Calculated properties

C-type yttrium oxide, selenium on the oxygen site (Se(O))
functional: G0W0@r2SCAN + r2SCAN relaxation energies
remark: an unsure finite-size correction; the host's gap may be too narrow; not converged with the cell's size; not checked against measurements
(+2/+4) defect level above the top of the valence band: 1.12 eV